CHf4N6Zr3 [#8], substitutional F impurity at the N site (site 6 of 6), 1/18 substitution by DFT (PBEsol) -> substitutional energy 0.56 eV
TiMo6Al [C2/m] by r²SCAN+D3(BJ)-ATM -> mean density of states in a window of roughly ±0.4 eV centred on E_F 0.687 states/eV per atom